Computed values

formula & symmetry & theory & magnitude of the RPA energy difference between FM and the most stable non-FM spin configuration [meV per magnetic atom] \\
\hline
Cs₂CoO₃ & Cmce & derived from the RPA on the spins' coupling (on r2SCAN+U's orbitals) & 227 \\
NiAsO3 & P1 & derived from the RPA on the spins' coupling (on r2SCAN+U's orbitals) & 6 \\